Within r2SCAN, Mg3Y2LuN3O3 [C2/m] is found to have an electron effective mass of 0.28 mₑ.

Within r2SCAN, AgBGeS4 [I-4] is found to have an electron effective mass of 0.44 mₑ.

SnH3Br [Cmc2_1] was studied in HSE06+D3, where its electron effective mass equals 0.47 mₑ.

Within HSE06, BaLa2SnO6 [R-3] is found to have an electron effective mass of 0.48 mₑ.

SrLaNaSTe2 [Cmcm] was studied in r2SCAN, where its electron effective mass equals 0.53 mₑ.

Within r2SCAN, calcium ferrite-type CaAl2O4 (at p = 16 GPa) is found to have an electron effective mass of 0.83 mₑ.

Within GLLB-SC, SeO2Cl2 [Fdd2] is found to have an electron effective mass of 0.88 mₑ.

W3CrO12 [Cm] (at p = 5 GPa) was studied in r2SCAN (remark: doubtful), where its electron effective mass equals 1.63 mₑ.

CuAlS2 (copper aluminum sulfide) [P4_2/m] (using the CuAlSe2 cell parameters) was studied in r2SCAN, where its electron effective mass equals 0.83 mₑ. In experiments on unstrained CuAlS2 (I-42d), the electron mass is 0.12 m_e (single crystal, exciton reflectivity analysis).

Within AM05, YBiCu2Te4 [P2/m] (remark: doubtful) is found to have an electron effective mass of 0.51 mₑ.

Within PBEsol, ordered Ga0.625Al0.375P [R3m] is found to have an electron effective mass of 0.39 mₑ.

CsCl-type strontium sulphide (at p = 1.5 GPa) was studied in r2SCAN, where its electron effective mass equals 0.37 mₑ.